Calculated properties

compound	functional	result
O-Y-O migration pathway of Ga at the Si(110)–SiO$_2$ boundary with Y in place of Si⁴⁺ and +4.0% applied strain (structural model C, 123° and 140° Si-O-Si angles around site 2)	DFT-HSE06	final-state energy relative to the initial state of the hop 0.243 eV; migration barrier E$_m$ 0.304 eV
a (10-12) grain boundary in Ru with C for its tight atom	PET-MAD (a learned potential)	energy of segregation per defect -0.431 eV; grain boundary formation energy 0.336 J m-2; grain-boundary free volume 0.422 Å
one nitrogen atom moving along the C-O-Si⁴⁺ linkage (one Si⁴⁺ replaced by C) in the amorphous SiO$_2$ network (model A, across 1, 119° Si-O-Si angle)	PET-MAD (a learned potential)	formation energy referenced to the atom in crystalline Si 2.18 eV; final-state energy relative to the initial state of the hop 0.711 eV; migration barrier E$_m$ 1.08 eV
Σ13(510) Mo grain boundary with O at interstitial site 1	DFT-r2SCAN	energy of segregation per defect -2.24 eV; grain boundary formation energy 0.539 J m-2; grain-boundary free volume 0.315 Å; RA 0.9113 fΩ m²